DFT results

Formula  Symmetry  System  Functional  Remark  Result  measured
rock-salt ZrC  -  -  optB86b-vdW  doubtful: it includes the strain energy of another functional's geometry  energy of formation -1.0 eV/atom  formation enthalpy -48.5 kcal/mol (298 K)
Ba1 Cs3  Fm-3m  -  PET-OMat-S (machine-learned potential)  doubtful: the cell and its end members may not have kept one structure  energy of mixing from Ba and Cs in the Im-3m structure 137.9 meV/atom  -
Al1 In1 N6 Sc4  Cmmm  -  WC  doubtful  mean electron mass 0.26 m_e  -
Ge1 Si3 Sn2  I-4m2  -  LDA  -  calculated band gap 0.2 eV  -
Ge3 Si1 Sn2  Cm  -  PET-MAD-S 1.6 (machine-learned potential)  -  energy of formation 0.1 eV/atom  -
ordered Hf₀.₂Zr₀.₈N  R-3m  Sn replacing Zr (site 1 of 2), dopant: Sn, 8.33%  PBE  -  lattice constant a 3.252 Å; lattice constant c 40.24 Å; mean distance from the doped site to its 6 nearest neighbours 2.414 Å; change in volume per atom 1.959 %  -
rock-salt CsCl  Fm-3m  (110) surface, 22.5 Å film  WC  -  ionization energy 5.2 eV  CsCl (Pm-3m): ionisation energy 7.71 eV (photoelectric threshold)
S4 Sn1 Ti1  I-4  neutral Ti-on-Sn antisite, 30-atom supercell, elemental reference states  r²SCAN  -  defect formation energy -2.6 eV  -
Li4 Pb1 Rh2 Zn1  R3m  neutral Zn-on-Li antisite (site 4 of 4), 32-atom supercell, elemental reference states  PET-OMat-S (machine-learned potential)  -  defect formation energy -0.2 eV  -
Al3BN4  P-6m2  -  rVV10  -  energy of formation -0.7 eV/atom  -
ordered Ge₀.₂₅Si₀.₇₅(110)  Pmma  6.9-Å-thick slab passivated with hydrogen  HSE06@PBE  -  electron affinity 3.3 eV  -
2H-TaS2  P63/mmc  sheet, 5 layers  PBE+D3(BJ)  -  density of states within about 0.2 eV of the Fermi level 0.749 states/eV per atom  -
S1 Se1 Zr1  P6₃mc  Sb replacing S, 1 out of 8  r²SCAN  doubtful  density of states within about 0.4 eV of the Fermi level 0.311 states/eV per atom  -
Mn3 Sn2 Ta2 V1  Amm2  -  PET-OMat-S (machine-learned potential)  -  shear modulus (Hill average) 38.28 GPa; Young's modulus (Hill average) 102.6 GPa; highest zone-centre vibration of the computed cell 237.6 cm⁻¹; energy of mixing from V3Mn3Sn2 and Ta3Mn3Sn2 in the P-6m2 structure 13.16 meV/atom; Poisson's ratio (Hill average) 0.340; longitudinal speed of sound in a polycrystal 3.929 km/s  -
Ba1 O9 Sr2 Ti3  P-3m1  neutral O vacancy (site 2 of 2), 30-atom supercell, elemental reference states  r²SCAN  -  defect formation energy 5.8 eV  -
Sc2InAl3N6  P3m1  -  PBE  -  density 3.996 g/cm³; mean distance to the nearest neighbour 1.978 Å; lattice constant a 3.333 Å; lattice constant c 15.97 Å; mean distance from In to its 4 nearest neighbours 2.134 Å; mean distance from Sc to its 4 nearest neighbours 2.068 Å  -
ordered CdAl₀.₅Ga₁.₅S₄  C2  -  SevenNet-0 (machine-learned potential)  -  energy of formation -0.8 eV/atom  -
ordered Cd₀.₅Zn₀.₅ClBr  Cm  -  LDA  -  calculated band gap 2.9 eV  -
ordered Ge₁.₅Si₁.₅N₄  Pm  -  PBEsol  -  calculated widest gap near the Fermi level 3.149 eV; calculated gap between filled and empty levels 3.149 eV  -
B11 TiCu(001)  -  film thickness 5.8 Å  PBEsol  -  work function 4.2 eV  -
ordered Sc₀.₅Al₀.₅N(11-20)  R-3m  film thickness 4.5 Å  LDA  -  electron affinity 3.7 eV  -
Be2 Br1 N2 Y1  P-6m2  Se replacing Br, 1 out of 4  r²SCAN  doubtful: the average over energy may be far from the value at the Fermi level itself, and can even change the other way  density of states within about 0.4 eV of the Fermi level 0.236 states/eV per atom  -
rock-salt CdTe(110)  Fm-3m  film thickness 10.7 Å  PBE  -  mean distance to the nearest neighbour 2.958 Å; distance between the film's outermost nuclei 8.763 Å; shortest distance between two atoms 2.902 Å  -
Ga1 In1 Mg1 O4  R3m  neutral In-on-Ga antisite, 28-atom host supercell  HSE06@PBE  -  calculated widest gap near the Fermi level 3.281 eV; calculated gap between filled and empty levels 3.281 eV  -